Li2In3 (space group #123) by r2SCAN, for the best-conducting or the mean polarisation -> energy of the lowest plasmon for the best-conducting or the mean polarisation 11.43 eV
Zr4P3Te (space group #194) by r2SCAN, for the best-conducting or the mean polarisation (remark: above a zero of ε1 at 0.46 eV that is too damped to count) -> energy of the lowest plasmon for the best-conducting or the mean polarisation 18.78 eV